Task: estimate the DFT-r2SCAN result for AcNpO4(OH)2 (P-1, triclinic).
Answer: E(VB) − E(VB−1) 0.15 eV

Task: estimate the r2SCAN+rVV10 result for CsLiPuBr6 (P-31c).
Answer: volume 38.7 A^3/atom